Simulation summary

1. SrNiF6 in R-3m: r²SCAN+rVV10 theoretical density 4.57 g/cm³, decomposition energy (negative if stable) -138 meV per atom, cohesive energy (E_coh) 4.31 eV per atom
2. Ti2VC3 in I4/mmm: GGA-PBE theoretical density 5.19 g/cm³, decomposition energy (negative if stable) 37 meV per atom, cohesive energy (E_coh) 7.28 eV per atom, Fermi-level density of states 0.36 per eV per atom
3. BiOF in P4/nmm: GGA-PBE theoretical density 7.54 g/cm³, decomposition energy (negative if stable) 149 meV per atom, cohesive energy (E_coh) 3.92 eV per atom, Fermi-level density of states 0.20 per eV per atom; vs experiment: BiOF (zavaritskite, P4/nmm): density 9 g/cm³ (synthetic)
4. Mn4Ni4SnAs3 in I-42m: r²SCAN theoretical density 7.25 g/cm³, cohesive energy (E_coh) 3.97 eV per atom, Fermi-level density of states 0.34 per eV per atom
5. KBrF2 in R-3m: GGA-PBE theoretical density 2.56 g/cm³, cohesive energy (E_coh) 2.92 eV per atom
6. Ba2As in I-42d: r²SCAN+rVV10 theoretical density 4.73 g/cm³, decomposition energy (negative if stable) 17 meV per atom, cohesive energy (E_coh) 3.63 eV per atom, Fermi-level density of states 0.18 per eV per atom
7. LaNbN2I2 in I4mm: r²SCAN+rVV10 theoretical density 5.57 g/cm³, decomposition energy (negative if stable) 126 meV per atom, cohesive energy (E_coh) 5.30 eV per atom
8. LaCuOS in P4/nmm: r²SCAN theoretical density 6.15 g/cm³, decomposition energy (negative if stable) -21 meV per atom, cohesive energy (E_coh) 5.67 eV per atom; vs experiment: density 6.14 g/cm³ (measured density)